Simulation summary

Compound  Case  Theory  Remark  Quadrupole coupling C_Q of ¹⁷O [MHz]
amorphous InGaZnO4 with a low mass density of 5.24 g cm⁻³  O atom (bonded to 2 In and 1 Zn at 2.03 to 2.17 Å), defect-free, melt-quenched sample 2  HSE06 on r2SCAN geometries  such values missed their lab check; a learned potential made the glass  4.39